Computed values

monoclinic ordered Mg<sub>0.75</sub>Zn<sub>0.25</sub>O in Pm, monoclinic, neutral Zn-on-Mg antisite (site 2 of 3), 32-atom cell, from the pure elements
functional: r2SCAN
remark: doubtful: it includes the strain energy of another functional's geometry
formation energy: 2.51 eV

C14 Cr<sub>2</sub>Ta, (10-10) slab, 8.4 Å film
functional: PBEsol
remark: doubtful
mean density of states in a window of roughly ±0.2 eV centred on E<sub>F</sub>: 1.259 states/eV per atom